Simulation summary

detailed balance with unit sticking on rev-vdW-DF2 run on CH3CH2OH adsorbed on Pt(111) (remark: this method missed its lab check on binding energies) finished: log10 of the desorption rate constant in s⁻¹ at 200 °C = 9.6, log10 of the desorption rate constant in s⁻¹ at 300 °C = 10.7, log10 of the desorption rate constant in s⁻¹ at 400 °C = 11.4